DFT results

Zn2NiCo2Se5 (C2221) | DFT (r2SCAN) | largest atomic moment: 2.28 μB | magnetisation: 0.00 T
BaSrAlO2(BO3) (#100) | DFT (r2SCAN) | net magnetic moment: 0.00 μB per atom
BaMgSiO4 (#82) | DFT (r2SCAN) | volume: 15.6 Å³ per atom
alpha-YSF | hybrid DFT (HSE06) | calculated least direct gap: 2.28 eV
MnFe6PtN2 (P4/mmm) | DFT (r2SCAN) | largest atomic moment: 3.14 μB | magnetisation: 2.10 T | size of the spin polarisation at Fermi level: 62 % | lead of parallel spins over the best other order: 14.2 meV per magnetic atom
K6AlMoO4F7 (#156) | DFT (r2SCAN) | net magnetic moment: 0.00 μB per atom
MnTi2Cl6 (#15) | r2SCAN+U | largest atomic moment: 4.47 μB | magnetisation: 0.00 T | lead of parallel spins over the best other order: -14 meV per magnetic atom
diaspore (AlO(OH)) (Pnma) | hybrid DFT (HSE06) | calculated band gap: 7.64 eV
Mn2Co4BeSi (#123) | DFT (r2SCAN) | net magnetic moment: 1.03 μB per atom
trirutile LiFe2F6 (#102) | r2SCAN+U | largest atomic moment: 4.08 μB | magnetisation: 0.00 T | lead of parallel spins over the best other order: -36 meV per magnetic atom
Cr3Fe2Sn3 (#194) | DFT (PBE) | density: 7.81 g/cm³ | energy above competing phases: 215 meV/atom | cohesive energy: 3.75 eV/atom | states at Fermi level: 0.93 per eV per atom
Be4Co3S7 (#119) | DFT (r2SCAN) | net magnetic moment: 0.00 μB per atom
Fe2Sc3F15 (#123) | r2SCAN+U | volume: 15.6 Å³ per atom
YFe2B2 (#139) | DFT (r2SCAN) | density: 6.19 g/cm³ | cohesive energy: 5.51 eV/atom | states at Fermi level: 0.33 per eV per atom
Mn5Ni2GaSn (#156) | DFT (r2SCAN) | calculated band gap: 0.00 eV
Ac2Co15Br2 (P-3) | DFT (r2SCAN) | formation energy: -0.27 eV per atom
SrFe2As2 (#139) | DFT (r2SCAN) | largest atomic moment: 2.86 μB | magnetisation: 0.00 T | size of the spin polarisation at Fermi level: 0.0 % | lead of parallel spins over the best other order: -226 meV per magnetic atom [measured: ordered moment 0.94 μB (for Fe)]
FeCrO3 (#155) | r2SCAN+U | strain at the best match to Ni(111) that keeps its symmetry: 1.9 % | smallest cell that fits Ni(111) within 2%: 21 Å² | strain at the best simple match to Ni(111) that keeps its symmetry: 1.9 % | strain at the best simple match to Ni(111): 1.9 %
full-Heusler Co2MnAl | DFT (r2SCAN) | volume: 11.3 Å³ per atom
MnBe (Pm-3m), compare: mixture | DFT (LDA) | volume in LDA: 9.20 Å³ per atom | formation energy in LDA: 0.046 eV per atom | largest moment on an atom in LDA: 2.07 μB
full-Heusler Fe2TiSn | DFT (r2SCAN) | formation energy: -0.12 eV per atom
La2NiO4 (I4/mmm) | DFT (r2SCAN) | largest atomic moment: 1.50 μB | magnetisation: 0.00 T | lead of parallel spins over the best other order: -208 meV per magnetic atom [measured: La2NiO4 (phase not stated): ordered moment 1.68 μB (for Ni, neutron diffraction)]
LiF (P63/mmc) | hybrid DFT (HSE06) | calculated least direct gap: 9.98 eV [measured: LiF (NaCl structure, Fm-3m): band gap 13.6 eV]
MnCl (#221) | r2SCANh | largest atomic moment: 4.18 μB | magnetisation: 0.00 T | lead of parallel spins over the best other order: -66 meV per magnetic atom